Relaxed structures from a DFT study of In at the Σ13 (31-40)[0001] symmetric tilt grain boundary in hcp Ru

They can include metastable forms and reference structures, such as a clean host or a free molecule. Learned potentials proposed many of the starting structures, and made any amorphous part.

A periodic cell (1 In and 143 Ru atoms), relaxed in r2SCAN with the first 24 atoms held:
144
Lattice="8.5247 0 0 4.2623 9.7498 0 0 0 23.9904" pbc="T T T"
Ru 3.197 2.252 0.565
Ru 7.459 2.252 0.565
Ru 5.328 8.077 0.669
Ru 9.591 8.077 0.669
Ru 7.459 9.561 0.87
Ru 11.722 9.561 0.87
Ru 5.328 5.434 0.982
Ru 9.591 5.434 0.982
Ru 3.197 6.902 1.822
Ru 7.459 6.902 1.822
Ru 5.328 2.799 1.96
Ru 9.591 2.799 1.96
Ru 5.328 7.674 22.031
Ru 9.591 7.674 22.031
Ru 3.197 2.027 22.169
Ru 7.459 2.027 22.169
Ru 1.066 0.559 23.008
Ru 5.328 0.559 23.008
Ru 3.197 4.686 23.12
Ru 7.459 4.686 23.12
Ru 5.328 3.202 23.321
Ru 9.591 3.202 23.321
Ru 3.197 7.127 23.426
Ru 7.459 7.127 23.426
Ru 3.198 4.314 2.213
Ru 7.458 4.314 2.213
Ru 1.066 0.193 2.476
Ru 5.328 0.195 2.473
Ru 3.198 1.635 3.04
Ru 7.459 1.636 3.041
Ru 5.328 7.287 3.232
Ru 9.591 7.287 3.225
Ru 7.46 8.795 3.567
Ru 11.722 8.796 3.567
Ru 5.329 4.682 3.741
Ru 9.591 4.682 3.734
Ru 3.196 6.151 4.314
Ru 7.461 6.151 4.314
Ru 1.066 2.052 4.529
Ru 5.329 2.051 4.524
Ru 3.196 3.553 4.856
Ru 7.462 3.552 4.856
Ru 5.329 9.197 5.067
Ru 9.592 9.185 5.07
Ru 3.198 0.922 5.622
Ru 7.46 0.923 5.621
Ru 5.329 6.556 5.809
Ru 9.591 6.562 5.817
Ru 7.454 8.068 6.164
Ru 11.73 8.068 6.164
Ru 5.329 3.948 6.37
Ru 9.591 3.967 6.379
Ru 3.204 5.424 6.901
Ru 7.453 5.424 6.901
Ru 1.067 1.3 7.136
Ru 5.329 1.31 7.137
Ru 3.198 2.812 7.46
Ru 7.46 2.812 7.46
Ru 9.592 8.486 7.608
Ru 5.33 8.481 7.664
Ru 3.199 0.183 8.265
Ru 7.46 0.183 8.267
Ru 5.329 5.798 8.389
Ru 9.592 5.755 8.357
Ru 3.264 7.294 8.73
Ru 7.395 7.294 8.73
Ru 5.329 3.22 8.959
Ru 9.591 3.22 8.953
Ru 3.206 4.688 9.491
Ru 7.453 4.689 9.491
Ru 1.069 0.598 9.783
Ru 5.33 0.678 9.776
Ru 3.184 2.087 10.045
Ru 7.476 2.087 10.045
Ru 5.329 7.713 10.171
In 9.591 7.844 10.15
Ru 5.33 5.076 11.149
Ru 9.591 5.088 11.086
Ru 7.331 9.252 11.128
Ru 11.851 9.254 11.118
Ru 3.26 6.533 11.326
Ru 7.398 6.532 11.326
Ru 9.593 2.669 11.445
Ru 5.331 2.648 11.453
Ru 5.33 7.535 12.563
Ru 9.593 7.462 12.623
Ru 3.197 1.708 12.684
Ru 7.463 1.708 12.684
Ru 5.331 0.182 12.876
Ru 1.066 0.262 12.89
Ru 3.208 4.326 13
Ru 7.449 4.326 13
Ru 5.328 2.852 13.836
Ru 9.591 2.867 13.839
Ru 3.211 6.954 13.961
Ru 7.448 6.953 13.96
Ru 5.329 5.449 14.219
Ru 9.591 5.444 14.236
Ru 7.457 9.559 14.466
Ru 11.725 9.559 14.468
Ru 5.329 8.113 15.046
Ru 9.591 8.099 15.048
Ru 3.198 2.462 15.248
Ru 7.459 2.462 15.248
Ru 5.329 0.948 15.575
Ru 1.067 0.958 15.579
Ru 3.199 5.068 15.75
Ru 7.458 5.068 15.75
Ru 5.329 3.598 16.325
Ru 9.591 3.597 16.334
Ru 7.458 7.701 16.536
Ru 11.724 7.701 16.536
Ru 5.328 6.199 16.863
Ru 9.591 6.198 16.87
Ru 3.198 0.559 17.078
Ru 7.458 0.559 17.078
Ru 5.329 8.829 17.625
Ru 9.591 8.828 17.626
Ru 3.199 3.192 17.824
Ru 7.459 3.192 17.824
Ru 1.066 1.686 18.181
Ru 5.328 1.685 18.178
Ru 3.199 5.803 18.375
Ru 7.459 5.803 18.375
Ru 5.329 4.319 18.922
Ru 9.591 4.319 18.921
Ru 7.46 8.431 19.134
Ru 11.722 8.432 19.135
Ru 5.328 6.931 19.464
Ru 9.591 6.93 19.465
Ru 3.197 1.279 19.673
Ru 7.459 1.28 19.673
Ru 5.329 9.561 20.252
Ru 9.591 9.562 20.254
Ru 3.198 3.922 20.42
Ru 7.461 3.922 20.42
Ru 1.066 2.415 20.758
Ru 5.328 2.415 20.758
Ru 3.197 6.514 20.954
Ru 7.459 6.514 20.953
Ru 5.329 5.07 21.514
Ru 9.591 5.07 21.515
Ru 7.46 9.189 21.779
Ru 11.722 9.189 21.779

A slab (1 In and 144 Ru atoms, net moment 2.9 μB), relaxed in r2SCAN with the first 24 atoms held:
145
Lattice="8.5247 0 0 4.2623 9.7498 0 0 0 35.93" pbc="T T F"
Ru 5.33 7.684 16.009
Ru 9.592 7.684 16.009
Ru 3.198 2.045 16.14
Ru 7.461 2.045 16.14
Ru 1.067 0.569 16.972
Ru 5.33 0.569 16.972
Ru 3.198 4.705 17.089
Ru 7.461 4.705 17.089
Ru 5.33 3.214 17.297
Ru 9.592 3.214 17.297
Ru 3.198 7.139 17.406
Ru 7.461 7.139 17.406
Ru 3.198 2.265 18.526
Ru 7.461 2.265 18.526
Ru 5.33 8.091 18.634
Ru 9.592 8.091 18.634
Ru 7.461 9.581 18.842
Ru 11.723 9.581 18.842
Ru 5.33 5.447 18.957
Ru 9.592 5.447 18.957
Ru 3.198 6.922 19.791
Ru 7.461 6.922 19.791
Ru 5.33 2.812 19.922
Ru 9.592 2.812 19.922
Ru 5.326 7.522 6.499
Ru 9.593 7.522 6.499
Ru 3.197 1.688 6.7
Ru 7.46 1.688 6.7
Ru 1.067 0.05 7.06
Ru 5.329 0.05 7.06
Ru 3.198 4.258 7.247
Ru 7.46 4.258 7.247
Ru 5.329 2.834 7.649
Ru 9.591 2.834 7.649
Ru 3.196 6.952 7.862
Ru 7.459 6.953 7.861
Ru 5.33 5.445 8.273
Ru 9.592 5.445 8.273
Ru 7.46 9.542 8.494
Ru 11.722 9.542 8.494
Ru 5.329 8.072 8.981
Ru 9.591 8.072 8.981
Ru 3.198 2.462 9.142
Ru 7.46 2.462 9.141
Ru 1.067 0.969 9.569
Ru 5.329 0.969 9.569
Ru 3.198 5.078 9.764
Ru 7.461 5.079 9.763
Ru 5.329 3.585 10.224
Ru 9.591 3.585 10.224
Ru 7.46 7.688 10.482
Ru 11.723 7.689 10.482
Ru 5.33 6.185 10.864
Ru 9.592 6.185 10.864
Ru 3.198 0.563 11.078
Ru 7.46 0.563 11.078
Ru 5.329 8.827 11.578
Ru 9.591 8.827 11.578
Ru 3.198 3.193 11.772
Ru 7.46 3.193 11.772
Ru 1.067 1.683 12.152
Ru 5.329 1.683 12.152
Ru 3.198 5.81 12.367
Ru 7.46 5.81 12.367
Ru 5.329 4.322 12.872
Ru 9.591 4.322 12.872
Ru 7.46 8.441 13.09
Ru 11.722 8.441 13.091
Ru 5.329 6.936 13.441
Ru 9.592 6.936 13.441
Ru 3.198 1.293 13.648
Ru 7.46 1.294 13.648
Ru 5.329 9.572 14.221
Ru 9.592 9.572 14.221
Ru 3.198 3.932 14.377
Ru 7.46 3.932 14.377
Ru 1.067 2.425 14.729
Ru 5.33 2.424 14.729
Ru 3.198 6.527 14.93
Ru 7.46 6.527 14.93
Ru 5.329 5.077 15.479
Ru 9.592 5.077 15.479
Ru 7.461 9.199 15.752
Ru 11.723 9.199 15.752
Ru 3.198 4.327 20.182
Ru 7.46 4.327 20.18
Ru 1.067 0.205 20.453
Ru 5.329 0.205 20.453
Ru 3.198 1.655 21.002
Ru 7.46 1.655 21.001
Ru 5.33 7.301 21.203
Ru 9.592 7.301 21.203
Ru 7.46 8.809 21.557
Ru 11.722 8.81 21.556
Ru 5.33 4.698 21.71
Ru 9.591 4.698 21.71
Ru 3.198 6.166 22.283
Ru 7.46 6.169 22.281
Ru 1.066 2.063 22.491
Ru 5.33 2.063 22.491
Ru 3.198 3.567 22.841
Ru 7.46 3.568 22.842
Ru 5.329 9.201 23.059
Ru 9.59 9.201 23.059
Ru 3.198 0.939 23.565
Ru 7.46 0.936 23.565
Ru 5.328 6.561 23.774
Ru 9.593 6.56 23.774
Ru 7.46 8.07 24.156
Ru 11.722 8.068 24.154
Ru 5.327 3.952 24.361
Ru 9.592 3.952 24.361
Ru 3.198 5.441 24.856
Ru 7.46 5.441 24.852
Ru 1.069 1.315 25.069
Ru 5.327 1.315 25.069
Ru 3.198 2.818 25.467
Ru 7.46 2.814 25.455
Ru 5.329 8.453 25.702
Ru 9.591 8.453 25.702
Ru 3.198 0.2 26.167
Ru 7.46 0.202 26.159
Ru 5.326 5.842 26.366
Ru 9.594 5.841 26.366
Ru 7.46 7.331 26.795
Ru 11.722 7.335 26.782
Ru 5.32 3.203 26.961
Ru 9.599 3.203 26.961
Ru 3.197 4.697 27.434
Ru 7.459 4.675 27.4
Ru 1.076 0.582 27.661
Ru 5.319 0.582 27.662
Ru 7.458 2.057 28.043
Ru 3.196 2.07 28.077
Ru 5.321 7.718 28.283
Ru 9.598 7.717 28.284
Ru 7.46 9.133 28.682
Ru 11.722 9.141 28.682
Ru 5.374 4.956 28.892
Ru 9.546 4.957 28.891
Ru 7.459 6.572 29.238
Ru 3.198 6.598 29.259
Ru 5.4 2.597 29.447
Ru 9.517 2.596 29.448
In 3.196 4.001 30.395

A slab (1 In and 143 Ru atoms, net moment 3.7 μB), relaxed in r2SCAN with the first 24 atoms held:
144
Lattice="8.5247 0 0 4.2623 9.7498 0 0 0 35.93" pbc="T T F"
Ru 5.33 7.684 16.009
Ru 9.592 7.684 16.009
Ru 3.198 2.045 16.14
Ru 7.461 2.045 16.14
Ru 1.067 0.569 16.972
Ru 5.33 0.569 16.972
Ru 3.198 4.705 17.089
Ru 7.461 4.705 17.089
Ru 5.33 3.214 17.297
Ru 9.592 3.214 17.297
Ru 3.198 7.139 17.406
Ru 7.461 7.139 17.406
Ru 3.198 2.265 18.526
Ru 7.461 2.265 18.526
Ru 5.33 8.091 18.634
Ru 9.592 8.091 18.634
Ru 7.461 9.581 18.842
Ru 11.723 9.581 18.842
Ru 5.33 5.447 18.957
Ru 9.592 5.447 18.957
Ru 3.198 6.922 19.791
Ru 7.461 6.922 19.791
Ru 5.33 2.812 19.922
Ru 9.592 2.812 19.922
Ru 5.329 7.522 6.499
Ru 9.589 7.522 6.499
Ru 3.197 1.688 6.7
Ru 7.46 1.688 6.7
Ru 1.067 0.05 7.06
Ru 5.329 0.05 7.06
Ru 3.198 4.258 7.247
Ru 7.46 4.258 7.247
Ru 5.329 2.834 7.649
Ru 9.591 2.834 7.649
Ru 3.196 6.953 7.861
Ru 7.459 6.952 7.862
Ru 5.329 5.445 8.272
Ru 9.592 5.445 8.272
Ru 7.46 9.542 8.494
Ru 11.722 9.542 8.494
Ru 5.329 8.072 8.981
Ru 9.591 8.072 8.981
Ru 3.198 2.462 9.141
Ru 7.46 2.462 9.142
Ru 1.067 0.969 9.569
Ru 5.329 0.969 9.569
Ru 3.198 5.079 9.764
Ru 7.461 5.079 9.764
Ru 5.329 3.585 10.224
Ru 9.591 3.585 10.224
Ru 7.46 7.689 10.482
Ru 11.723 7.688 10.482
Ru 5.33 6.185 10.864
Ru 9.592 6.185 10.864
Ru 3.198 0.563 11.078
Ru 7.46 0.563 11.078
Ru 5.329 8.827 11.578
Ru 9.591 8.827 11.578
Ru 3.198 3.193 11.772
Ru 7.46 3.193 11.772
Ru 1.067 1.683 12.152
Ru 5.329 1.683 12.152
Ru 3.198 5.81 12.367
Ru 7.46 5.81 12.367
Ru 5.329 4.322 12.872
Ru 9.591 4.322 12.873
Ru 7.46 8.441 13.091
Ru 11.722 8.441 13.09
Ru 5.329 6.936 13.441
Ru 9.592 6.936 13.441
Ru 3.198 1.294 13.648
Ru 7.46 1.294 13.648
Ru 5.329 9.572 14.221
Ru 9.591 9.572 14.221
Ru 3.198 3.932 14.377
Ru 7.46 3.932 14.377
Ru 1.067 2.425 14.729
Ru 5.33 2.425 14.73
Ru 3.198 6.527 14.931
Ru 7.46 6.527 14.93
Ru 5.329 5.077 15.48
Ru 9.592 5.077 15.479
Ru 7.461 9.199 15.752
Ru 11.723 9.199 15.752
Ru 3.197 4.327 20.184
Ru 7.461 4.327 20.184
Ru 1.067 0.205 20.451
Ru 5.329 0.205 20.453
Ru 3.198 1.655 21
Ru 7.46 1.655 21.001
Ru 5.33 7.302 21.203
Ru 9.592 7.298 21.204
Ru 7.461 8.809 21.553
Ru 11.721 8.809 21.554
Ru 5.329 4.697 21.709
Ru 9.591 4.696 21.719
Ru 3.198 6.167 22.282
Ru 7.46 6.167 22.283
Ru 1.067 2.064 22.489
Ru 5.329 2.063 22.491
Ru 3.195 3.568 22.84
Ru 7.463 3.568 22.84
Ru 5.329 9.199 23.052
Ru 9.591 9.198 23.061
Ru 3.194 0.938 23.564
Ru 7.464 0.938 23.564
Ru 5.329 6.565 23.777
Ru 9.592 6.562 23.771
Ru 7.458 8.069 24.154
Ru 11.725 8.069 24.154
Ru 9.592 3.942 24.382
Ru 5.329 3.954 24.358
Ru 3.197 5.44 24.854
Ru 7.461 5.44 24.853
Ru 1.067 1.319 25.085
Ru 5.329 1.316 25.064
Ru 3.198 2.82 25.465
Ru 7.46 2.82 25.464
Ru 5.329 8.468 25.7
Ru 9.591 8.459 25.694
Ru 3.204 0.204 26.156
Ru 7.455 0.205 26.157
Ru 5.329 5.843 26.363
Ru 9.591 5.834 26.383
Ru 7.459 7.329 26.788
Ru 11.724 7.328 26.788
Ru 5.329 3.219 26.94
Ru 9.59 3.229 26.957
Ru 3.203 4.685 27.421
Ru 7.453 4.686 27.421
Ru 5.329 0.544 27.654
Ru 1.067 0.56 27.654
Ru 3.259 2.061 28.049
Ru 7.396 2.061 28.051
Ru 5.328 7.728 28.267
Ru 9.591 7.691 28.288
Ru 7.47 9.144 28.665
Ru 11.713 9.144 28.666
Ru 5.329 4.943 28.893
Ru 9.59 5.083 28.899
Ru 3.239 6.582 29.243
Ru 7.418 6.582 29.243
Ru 5.327 2.634 29.436
In 9.591 2.443 29.72

A slab (1 In and 143 Ru atoms, net moment 0.5 μB), relaxed in r2SCAN with the first 24 atoms held:
144
Lattice="8.5247 0 0 4.2623 9.7498 0 0 0 35.93" pbc="T T F"
Ru 5.33 7.684 16.009
Ru 9.592 7.684 16.009
Ru 3.198 2.045 16.14
Ru 7.461 2.045 16.14
Ru 1.067 0.569 16.972
Ru 5.33 0.569 16.972
Ru 3.198 4.705 17.089
Ru 7.461 4.705 17.089
Ru 5.33 3.214 17.297
Ru 9.592 3.214 17.297
Ru 3.198 7.139 17.406
Ru 7.461 7.139 17.406
Ru 3.198 2.265 18.526
Ru 7.461 2.265 18.526
Ru 5.33 8.091 18.634
Ru 9.592 8.091 18.634
Ru 7.461 9.581 18.842
Ru 11.723 9.581 18.842
Ru 5.33 5.447 18.957
Ru 9.592 5.447 18.957
Ru 3.198 6.922 19.791
Ru 7.461 6.922 19.791
Ru 5.33 2.812 19.922
Ru 9.592 2.812 19.922
Ru 5.328 7.523 6.499
Ru 9.59 7.523 6.499
Ru 3.197 1.688 6.7
Ru 7.46 1.688 6.7
Ru 1.067 0.051 7.06
Ru 5.329 0.051 7.06
Ru 3.198 4.258 7.247
Ru 7.46 4.258 7.247
Ru 5.329 2.835 7.649
Ru 9.591 2.835 7.649
Ru 3.196 6.953 7.862
Ru 7.459 6.953 7.862
Ru 5.329 5.445 8.273
Ru 9.592 5.445 8.273
Ru 7.46 9.543 8.494
Ru 11.722 9.543 8.494
Ru 5.329 8.072 8.981
Ru 9.591 8.072 8.981
Ru 3.198 2.462 9.142
Ru 7.46 2.462 9.142
Ru 1.067 0.969 9.569
Ru 5.329 0.969 9.569
Ru 3.198 5.079 9.763
Ru 7.461 5.079 9.763
Ru 5.329 3.585 10.224
Ru 9.591 3.585 10.224
Ru 7.46 7.689 10.482
Ru 11.723 7.689 10.482
Ru 5.329 6.186 10.864
Ru 9.592 6.186 10.864
Ru 3.198 0.563 11.078
Ru 7.46 0.563 11.078
Ru 5.329 8.827 11.578
Ru 9.591 8.827 11.578
Ru 3.198 3.193 11.772
Ru 7.46 3.193 11.772
Ru 1.067 1.683 12.152
Ru 5.329 1.683 12.152
Ru 3.198 5.81 12.367
Ru 7.46 5.81 12.367
Ru 5.328 4.322 12.873
Ru 9.591 4.323 12.873
Ru 7.46 8.441 13.09
Ru 11.722 8.441 13.09
Ru 5.329 6.936 13.441
Ru 9.592 6.936 13.441
Ru 3.198 1.294 13.648
Ru 7.46 1.294 13.648
Ru 5.329 9.572 14.222
Ru 9.592 9.572 14.222
Ru 3.198 3.932 14.377
Ru 7.46 3.932 14.377
Ru 1.067 2.425 14.729
Ru 5.33 2.425 14.73
Ru 3.198 6.528 14.93
Ru 7.46 6.528 14.93
Ru 5.329 5.077 15.479
Ru 9.592 5.077 15.479
Ru 7.461 9.199 15.753
Ru 11.723 9.199 15.753
Ru 3.198 4.327 20.181
Ru 7.46 4.326 20.177
Ru 1.067 0.203 20.455
Ru 5.33 0.203 20.455
Ru 3.198 1.657 21.001
Ru 7.46 1.655 21.003
Ru 5.329 7.301 21.203
Ru 9.592 7.301 21.203
Ru 7.46 8.808 21.556
Ru 11.722 8.806 21.559
Ru 5.329 4.699 21.71
Ru 9.591 4.699 21.71
Ru 3.198 6.171 22.282
Ru 7.46 6.17 22.282
Ru 1.067 2.065 22.489
Ru 5.329 2.065 22.489
Ru 3.198 3.566 22.839
Ru 7.46 3.569 22.84
Ru 5.326 9.199 23.058
Ru 9.593 9.199 23.058
Ru 3.198 0.939 23.561
Ru 7.46 0.937 23.557
Ru 5.331 6.557 23.779
Ru 9.59 6.558 23.78
Ru 7.46 8.072 24.161
Ru 11.723 8.07 24.18
Ru 5.329 3.954 24.355
Ru 9.59 3.954 24.355
Ru 3.198 5.442 24.865
Ru 7.46 5.44 24.855
Ru 1.065 1.309 25.062
Ru 5.331 1.31 25.062
Ru 7.46 2.816 25.443
Ru 3.198 2.821 25.46
Ru 5.329 8.455 25.718
Ru 9.591 8.455 25.717
Ru 3.198 0.203 26.165
Ru 7.46 0.204 26.174
Ru 5.33 5.852 26.368
Ru 9.59 5.851 26.369
Ru 7.46 7.345 26.79
Ru 11.722 7.329 26.753
Ru 5.322 3.193 26.951
Ru 9.598 3.194 26.951
Ru 3.198 4.662 27.399
Ru 7.459 4.66 27.411
Ru 1.074 0.585 27.648
Ru 5.322 0.585 27.649
Ru 3.197 2.07 28.076
Ru 7.46 2.066 28.066
Ru 5.337 7.699 28.284
Ru 9.583 7.698 28.284
Ru 7.46 9.153 28.678
Ru 11.722 9.181 28.679
Ru 5.403 4.91 28.873
Ru 9.517 4.911 28.872
Ru 7.46 6.588 29.236
Ru 5.337 2.627 29.43
Ru 9.584 2.628 29.43
In 3.198 6.482 29.606

A slab (1 In and 143 Ru atoms, net moment 3.3 μB), relaxed in r2SCAN with the first 24 atoms held:
144
Lattice="8.5247 0 0 4.2623 9.7498 0 0 0 35.93" pbc="T T F"
Ru 5.33 7.684 16.009
Ru 9.592 7.684 16.009
Ru 3.198 2.045 16.14
Ru 7.461 2.045 16.14
Ru 1.067 0.569 16.972
Ru 5.33 0.569 16.972
Ru 3.198 4.705 17.089
Ru 7.461 4.705 17.089
Ru 5.33 3.214 17.297
Ru 9.592 3.214 17.297
Ru 3.198 7.139 17.406
Ru 7.461 7.139 17.406
Ru 3.198 2.265 18.526
Ru 7.461 2.265 18.526
Ru 5.33 8.091 18.634
Ru 9.592 8.091 18.634
Ru 7.461 9.581 18.842
Ru 11.723 9.581 18.842
Ru 5.33 5.447 18.957
Ru 9.592 5.447 18.957
Ru 3.198 6.922 19.791
Ru 7.461 6.922 19.791
Ru 5.33 2.812 19.922
Ru 9.592 2.812 19.922
Ru 5.328 7.522 6.499
Ru 9.591 7.522 6.499
Ru 3.197 1.688 6.7
Ru 7.46 1.688 6.7
Ru 1.067 0.05 7.06
Ru 5.329 0.05 7.06
Ru 3.198 4.258 7.247
Ru 7.46 4.258 7.247
Ru 5.329 2.834 7.649
Ru 9.591 2.834 7.649
Ru 3.197 6.952 7.862
Ru 7.459 6.953 7.862
Ru 5.33 5.445 8.273
Ru 9.592 5.445 8.273
Ru 7.46 9.542 8.494
Ru 11.722 9.542 8.494
Ru 5.329 8.072 8.981
Ru 9.591 8.072 8.981
Ru 3.198 2.462 9.142
Ru 7.46 2.462 9.142
Ru 1.067 0.969 9.569
Ru 5.329 0.969 9.569
Ru 3.198 5.078 9.764
Ru 7.461 5.078 9.764
Ru 5.329 3.585 10.224
Ru 9.591 3.585 10.224
Ru 7.46 7.688 10.482
Ru 11.723 7.688 10.482
Ru 5.329 6.185 10.864
Ru 9.592 6.185 10.864
Ru 3.198 0.563 11.078
Ru 7.46 0.563 11.078
Ru 5.329 8.827 11.578
Ru 9.591 8.827 11.578
Ru 3.198 3.193 11.772
Ru 7.46 3.193 11.772
Ru 1.067 1.683 12.152
Ru 5.329 1.683 12.152
Ru 3.198 5.81 12.367
Ru 7.46 5.81 12.367
Ru 5.329 4.322 12.873
Ru 9.591 4.322 12.873
Ru 7.46 8.441 13.09
Ru 11.722 8.441 13.09
Ru 5.329 6.936 13.441
Ru 9.592 6.936 13.441
Ru 3.198 1.293 13.648
Ru 7.46 1.294 13.648
Ru 5.329 9.572 14.222
Ru 9.592 9.572 14.222
Ru 3.198 3.932 14.377
Ru 7.46 3.932 14.376
Ru 1.067 2.424 14.73
Ru 5.33 2.424 14.73
Ru 3.198 6.528 14.931
Ru 7.46 6.528 14.93
Ru 5.33 5.077 15.479
Ru 9.591 5.077 15.479
Ru 7.461 9.199 15.752
Ru 11.723 9.199 15.752
Ru 3.198 4.327 20.179
Ru 7.461 4.326 20.181
Ru 1.068 0.205 20.454
Ru 5.328 0.205 20.454
Ru 3.198 1.655 21
Ru 7.46 1.654 21.004
Ru 5.328 7.301 21.202
Ru 9.593 7.302 21.202
Ru 11.722 8.811 21.548
Ru 7.46 8.808 21.552
Ru 5.329 4.699 21.708
Ru 9.592 4.699 21.709
Ru 3.198 6.166 22.281
Ru 7.46 6.171 22.282
Ru 1.065 2.061 22.491
Ru 5.33 2.061 22.491
Ru 3.198 3.568 22.84
Ru 7.46 3.568 22.839
Ru 5.33 9.198 23.058
Ru 9.589 9.198 23.058
Ru 3.198 0.938 23.566
Ru 7.46 0.935 23.58
Ru 5.333 6.561 23.777
Ru 9.588 6.562 23.777
Ru 7.46 8.068 24.164
Ru 11.723 8.07 24.161
Ru 5.326 3.957 24.353
Ru 9.594 3.957 24.352
Ru 7.46 5.443 24.853
Ru 3.197 5.455 24.868
Ru 1.068 1.312 25.068
Ru 5.328 1.311 25.068
Ru 3.198 2.816 25.439
Ru 7.46 2.817 25.447
Ru 5.329 8.461 25.705
Ru 9.591 8.461 25.706
Ru 7.46 0.199 26.131
Ru 3.198 0.205 26.164
Ru 5.331 5.849 26.361
Ru 9.588 5.849 26.361
Ru 7.46 7.343 26.797
Ru 11.723 7.339 26.754
Ru 5.327 3.2 26.942
Ru 9.593 3.199 26.942
Ru 3.198 4.663 27.433
Ru 7.46 4.657 27.441
Ru 1.095 0.556 27.66
Ru 5.301 0.556 27.662
Ru 3.197 2.082 28.068
Ru 7.46 2.116 28.065
Ru 5.326 7.704 28.278
Ru 9.594 7.705 28.278
Ru 7.459 9.115 28.695
Ru 5.328 4.911 28.873
Ru 9.593 4.911 28.873
Ru 3.196 6.536 29.217
Ru 7.46 6.535 29.232
In 11.723 9.333 29.188
Ru 5.314 2.645 29.424
Ru 9.605 2.645 29.424
